formula; symmetry; functional; ρ [g cm⁻³]; average nearest-neighbor distance [Å]; unit-cell edge length a [Å]; c lattice constant [Å]; ⟨d_NN⟩ (Sn site, 6-fold coordination) [Å]
Sn2TiTe6; R-3; r²SCAN+rVV10; 6.345; 2.822; 7.197; 18.39; 2.978